Simulation summary

## bixbyite indium oxide, Os atom occupying an In lattice site, charge +3, spin 1, on the In site with 6 O at a mean 2.19 Å, about C2 symmetry, nucleus: Os with 6 O at 1.85 to 2.08 Å, part of the defect and with the most spin
HSE06 results
remark: transition-metal guests' couplings missed their lab check; much of the isotropic part may be the PAW potential's error; the PAW potential made test molecules' isotropic parts too large; the orbital term is left out, and may be large; the isotropic part lacks core polarization; in a test radical the isotropic part was over 25% off the all-electron value
principal ¹⁸⁹Os hyperfine value (smallest in size): -240 MHz
principal ¹⁸⁹Os hyperfine value (middle in size): -302 MHz
principal ¹⁸⁹Os hyperfine value (largest in size): -339 MHz